Calculated properties

A Si atom (bonded to 3 Si at 2.36 to 2.41 Å; 2.1 Å from the defect's centre; 3.2 Å into the Si from the interface) at a Si vacancy (charge -2; 4.8 Å into the Si from the interface) in a stack of SiO2-on-silicon system with (110) substrate orientation was studied in HSE06 ΔSCF (remark: atoms' shifts narrowly missed their lab check; one small model of the interface; the frozen core made Si's shifts 12% too large in test molecules), where its core-level Si 2p binding-energy shift (relative to the same atom without the defect) equals -1.08 eV.